DFT results

* Ge(111), with one H on each top Ge atom, etch step (*Ge)GeF3 + HF(g) → *GeH + GeF4(g) (HF breaking the last Ge-Ge back bond; once the site has reacted with 2 HF), 1.25 nm² cell: r2SCAN+rVV10 (remark: may include the relief of strain in an etched pit; other bonds change too; the product probably lies well above its usual form) change in zero-point energy from isolated reactants to isolated products -0.03 eV
* LaF3 surface with (0001) orientation, ligand transfer F* + Hacac → acac* + HF, which hands acac to a top La atom (originally bonded to 9 F), simulation cell with a 1.33 nm² cross-section parallel to the surface: r2SCAN+rVV10 (remark: other bonds change too; the product has a lower form) change in zero-point energy from the separated reactants to the separated products -0.06 eV